First-principles data

Nb5Pb (Cmmm), +1% biaxial strain in the (010) plane | DFT (LDA) | theoretical band gap: 0.00 eV
monoclinic AgSe2O5 (C2/c) | r²SCAN+D3(BJ) | theoretical band gap: 0.00 eV
double perovskite LiLa2TaO6, under 3 GPa pressure | hybrid DFT (HSE06) | theoretical band gap: 5.66 eV
ReOF4 (C2/c) | DFT (r2SCAN) | theoretical band gap: 1.53 eV
orthorhombic Cu2CdSnS4 (Ama2) | WC | theoretical band gap: 0.00 eV; vs measured: Cu2CdSnS4 (tetragonal, I-42m): band gap = 1.4 eV
Mg4Pd3Cu (Cmcm) | HSE12s | theoretical band gap: 0.00 eV
tetragonal Zr5Cu3 (P4/mmm) | BEEF-vdW | theoretical band gap: 0.00 eV
orthorhombic TaW3Cu2 (Cmmm), ε = +3% along [010], all other strain components zero | r²SCAN+SOC | theoretical band gap: 0.00 eV
orthorhombic NbTiSe4 (Cmmm) | DFT-PBEsol | theoretical band gap: 0.00 eV
tetragonal MnFeGe2 (P4/mmm), (100) plane strained biaxially by -2.25%, remaining dimensions unchanged | DFT-PBEsol | theoretical band gap: 0.00 eV
rhombohedral Ti4SiC2N3 (R3m) | PBEsol+DMFT | theoretical band gap: 0.00 eV
monoclinic La4Co4AlGa (C2), lattice parameters set to La4Ru4AlGa values | hybrid DFT (HSE06) | theoretical band gap: 0.00 eV
trigonal Ga7AlTe3Se5 (P3m1), +1.5% biaxial strain parallel to (0001) | MN15 | theoretical band gap: 2.24 eV
monoclinic HfTa2Te6 (C2/m), under 1 GPa pressure | DFT (LDA) | theoretical band gap: 0.00 eV
monoclinic K3AsP2 (C2/c), ε = +1.6% along [100], all other strain components zero | DD-r²SCANH | theoretical band gap: 1.49 eV
trigonal MnFe (P-3m1) | PBEsol+DMFT | theoretical band gap: 0.00 eV
tetragonal In3AlAs2Sb2 (P-4m2), lattice parameters set to In3AlP2Sb2 values | GW (G0W0@r²SCAN) | theoretical band gap: 0.98 eV
orthorhombic Y2ScInN4 (Pmmm) | DFT-PBEsol | theoretical band gap: 0.61 eV
monoclinic BaSr2Mg3O6 (C2), under +4.5% shear between [100] and [010] | vdW-DF2 | theoretical band gap: 3.21 eV
tetragonal CuAuSn (I4/mmm) | DFT (LDA) | theoretical band gap: 0.00 eV
Ba3WO6 (Fm-3m) | MN12-L | theoretical band gap: 3.18 eV
monoclinic C38H22 (P2_1/c) | rVV10 (remark: doubtful: the cell isn't fully relaxed) | theoretical band gap: 1.24 eV
orthorhombic In2SnGeGa2Se6 (Amm2), (001) plane strained biaxially by +2.25%, remaining dimensions unchanged | hybrid DFT (HSE06) | theoretical band gap: 0.00 eV
tetragonal VMnFe (P4/nmm) | DFT-PBEsol | theoretical band gap: 0.00 eV